{"formula": "amorphous SiO2 surface with an OH density of 4.1 nm⁻²", "case": "reaction [C4H10O3P]* + Ru(dmbd)(CO)3 → [C4H10O3P]Ru(dmbd)(CO)2* + CO (Ru(dmbd)(CO)3 = tricarbonyl(2,3-dimethylbutadiene)ruthenium) at a full inhibitor layer of butylphosphonic acid (bound by BuPO3H2 + OH* → PC4H10O3* + H2O; 3.4 per nm²), less one molecule per cell,, lateral cell area: 1.45 nm²", "xc": "ωB97M-V//r2SCAN+rVV10", "remark": "not checked against measurements; one patch of a glass that a learned potential made; the reference layer relaxed to a lower form; the slab has a lower form", "ΔE, separated reactants → adsorbed products [eV]": 0.35, "reaction energy including product desorption, relative to the separated reactants [eV]": 0.55}
{"formula": "Zr-substituted perovskite SrTiO3 (1 Zr on Ti sites per 4 formula units)", "case": "(110) layer strained to match SrRuO3 in plane, space group P1, pseudocubic setting with a ≤ b", "xc": "DFT-LDA", "remark": "not checked against measurements; for one orientation of the dopants; the cell is polar, so this may be a frozen ferroelectric's response; omits the quantum motion that keeps real SrTiO3 non-polar; includes local shifts around the defects", "ionic polarization calculated from formal charges [μC cm⁻²]": 9.2}
{"formula": "cubic indium monophosphide", "sg": "F-43m", "case": "complex of an O-on-P substitution and a vacant In site (O_P–Va_In), most favourable atomic arrangement for each defect charge", "xc": "r2SCAN meta-GGA", "lowest principal value of the elastic dipole tensor for q = -1, EF = E_VBM (positive = expansive) [eV]": -17.8, "second-largest principal value of the elastic dipole tensor Pij at q = -1 with the Fermi level at the valence band edge (positive sign for expansion) [eV]": -13.9, "P_max(q = -1, EF = E_VBM), largest eigenvalue of the elastic dipole tensor (positive = expansion) [eV]": -6.5}
{"formula": "amorphous phase of InGaZnO4 (270 K/ps quench)", "case": "O atom (bonded to 3 In and 1 Zn; to 3 In and 2 Zn without the defect; 3.17 Å from the defect) at interstitial H (charge -1; as a hydroxyl; nearest metals Zn at 2.2 Å, Zn at 2.3 Å, In at 2.5 Å, In at 2.6 Å and In at 2.7 Å)", "xc": "r2SCAN meta-GGA", "remark": "not checked against measurements; a learned potential made the glass; metals trap two of the electrons, and in HSE06 such forms are almost never as stable as charge +1; includes a lasting rearrangement of the glass; without the cell's charged background, about 0.2 eV higher per unit of positive charge; with the core hole its sign may differ", "O 1s binding energy shift without final-state effects, relative to the O average in the defect-free film [eV]": -0.26, "defect-induced initial-state shift in the O 1s binding energy of the same atom [eV]": -0.18}
{"formula": "carbon-doped oxide (SiCOH) with one CH3 per Si (amorphous Si22C22O33H66 model)", "case": "reaction Si-CH3 + HCl → Si-Cl + CH4 of one molecule with one Si-CH3 bond, single site chosen for a low-energy transition state: bond length 1.84 Å, Si under attack with 3 O and 1 C neighbors, departing C with 3 H and 1 Si neighbors and angles to the bond of 111°, 111° and 112°", "xc": "r2SCAN on r2SCAN+rVV10 geometries", "remark": "the same calculation in r2SCAN+rVV10 missed its lab check on reaction energies; the glass is a bond-switching model", "overall reaction energy from the separated molecule and glass to the reacted glass and gaseous by-product (negative if exothermic) [eV]": -1.05}
{"formula": "gas-phase bond fission of TaO2F yielding TaOF + O", "xc": "PBE0-D3(BJ)//ωB97X-D3(BJ)", "remark": "not checked against measurements", "bond dissociation energy D_0 [eV]": 6.68}
{"formula": "Pca2₁ HfO2 with 3.12% Mg on cation sites, compensated by vacancies on 1.56% of O sites", "case": "(001) layer under equibiaxial strain of -3%, one Hf31MgO63 special quasi-random cell, domain-wall-free switching through Pbcm with oxygen displaced across the cation layers", "xc": "HSE06 on r2SCAN+rVV10 geometries", "remark": "not checked against measurements", "activation barrier for ferroelectric switching [meV per formula unit]": 125.0}
{"formula": "the gas-phase reaction SiH2(CH3)2 → SiH(CH3)2 + H", "xc": "a collision-limit estimate on ωB97M-V//PBE0-D3(BJ) with Lindemann falloff", "remark": "not checked against measurements", "log10 of the upper limit to the rate constant in s⁻¹ at 300 °C in 100 Pa of N2": -18.8}